Simulation summary

HSE06 gives a complex of Zr replacing Al and Sc replacing Al in 2H-aluminium nitride (charge 0, spin 1/2, about C1 symmetry, nucleus: Al with 4 N at 1.88 to 1.89 Å, 5.31 Å from the atom with the most spin) (remark: the isotropic part lacks core polarization) a principal ²⁷Al hyperfine value (smallest in size) of 14.1 MHz, a principal ²⁷Al hyperfine value (middle in size) of 14.2 MHz and a principal ²⁷Al hyperfine value (largest in size) of 16.3 MHz.
HSE06 predicts that a complex of Zr replacing Al and Y replacing Al in sapphire (aluminum(III) oxide) (charge -1, spin 1, about C1 symmetry, nucleus: Al with 6 O at 1.84 to 2.02 Å, 3.55 Å from the atom with the most spin) (remark: the isotropic part lacks core polarization) has a principal ²⁷Al hyperfine value (smallest in size) of 9.52 MHz, a principal ²⁷Al hyperfine value (middle in size) of 9.68 MHz and a principal ²⁷Al hyperfine value (largest in size) of 11.5 MHz.